First-principles data

Within r2SCAN, KF (potassium fluoride) (#216) is found to have a formation energy per atom of -2.81 eV per atom. As measured, KF (Fm-3m) has a formation enthalpy of -134.5 kcal/mol, or -2.916 eV/atom (298 K). Within r2SCAN, PdAlF5 (#15) is found to have a formation energy per atom of -2.77 eV per atom. Hf2VCrC3 (#8) was studied in r2SCAN, where its formation energy per atom equals -0.70 eV per atom. Within r2SCAN, PtTl (P6/mmm) is found to have a formation energy per atom of -0.17 eV per atom. Within r²SCAN+rVV10, Rh2SnAs (#14) is found to have a formation energy per atom of -0.60 eV per atom. Ca3AsN (Pnma) was studied in r²SCAN+rVV10, where its formation energy per atom equals -1.33 eV per atom. Within r2SCAN, Ni8OSe15 (#8) is found to have a formation energy per atom of -0.32 eV per atom. Mo2AlC (#187) was studied in r2SCAN, where its formation energy per atom equals -0.08 eV per atom. Within r2SCAN, delafossite copper aluminum dioxide (#166) is found to have a formation energy per atom of -2.30 eV per atom. Bi2Te3O12 (#164) was studied in r2SCAN, where its formation energy per atom equals -1.10 eV per atom. Within r2SCAN, ZnRuN2 (I-42d) is found to have a formation energy per atom of 0.20 eV per atom. LiMgZnGaTe4 (#82) was studied in HSE06+D3, where its formation energy per atom equals -0.72 eV per atom. Li3Zr16Zn29 (#155) was studied in r2SCAN, where its formation energy per atom equals -0.33 eV per atom. Hf4Ta2C5 (#12) was studied in r2SCAN, where its formation energy per atom equals -0.95 eV per atom. Within r2SCAN, HfTa2 (C2/m) is found to have a formation energy per atom of 0.10 eV per atom. MgAu2F8 (#14) was studied in r2SCAN, where its formation energy per atom equals -1.92 eV per atom. Within PBEsol, Cd2ZnBeTe4 (#7) is found to have a formation energy per atom of -0.37 eV per atom. Within r2SCAN, AgGeSiP3 (Cm) is found to have a formation energy per atom of -0.08 eV per atom. Within r²SCAN+rVV10, SiO2 (C2/m) is found to have a formation energy per atom of -3.01 eV per atom. Experimentally, SiO2 (phase not stated) has a formation enthalpy of -217.7 kcal/mol (298 K, crystalline). Cu3ZnAl2 (#164) was studied in r2SCAN, where its formation energy per atom equals -0.18 eV per atom. Within r2SCAN, RaCu2ThS4 (Cm) is found to have a formation energy per atom of -1.55 eV per atom. Within optB86b-vdW, PaNS (#62) is found to have a formation energy per atom of -1.91 eV per atom. YAl2 (yttrium dialuminide) (#194) was studied in r2SCAN, where its formation energy per atom equals -0.56 eV per atom. In the lab, YAl2 (Fd-3m) shows a formation enthalpy of -151 kJ/mol, or -0.523 eV/atom (298 K). Within r2SCAN, NiAu7 (Fm-3m) is found to have a formation energy per atom of 0.07 eV per atom. Within r2SCAN, Pt2FeAl (I4/mmm) is found to have a formation energy per atom of -0.69 eV per atom. Hf7WO16 (#1) was studied in r2SCAN, where its formation energy per atom equals -3.52 eV per atom. Within r2SCAN, Sc3Hf2Ga3 (#193) is found to have a formation energy per atom of -0.54 eV per atom. Gd2MgHfO6 (#73) was studied in r2SCAN, where its formation energy per atom equals -3.54 eV per atom. Hg2Zn5Al2Se6S4 (P-4m2) was studied in r²SCAN+rVV10, where its formation energy per atom equals -0.75 eV per atom. Th3Ni3Sb4 (R3m) was studied in r2SCAN, where its formation energy per atom equals -0.71 eV per atom. LiNd3SiS7 (#173) was studied in r2SCAN, where its formation energy per atom equals -1.94 eV per atom. MgHfZrCN2 (#156) was studied in r2SCAN, where its formation energy per atom equals -1.40 eV per atom.